Simulation summary

compound & symmetry & theory & result \\
\hline
F4InTi & C2/c & r2SCAN+U & first-order pressure coefficient of the electronic gap 28.6 meV/GPa; computed band-gap deformation potential dE_g/d ln V -0.92 eV; computed change in the smallest direct energy gap per unit volumetric strain -0.94 eV; logarithmic derivative of the magnetic moment with respect to volume -0.03; bulk modulus B 32.3 GPa \\
BaSn3S4 & Cmcm & r2SCAN+rVV10 & first-order pressure coefficient of the electronic gap -158 meV/GPa; computed band-gap deformation potential dE_g/d ln V 4.72 eV; computed change in the smallest direct energy gap per unit volumetric strain 4.72 eV; bulk modulus B 29.8 GPa \\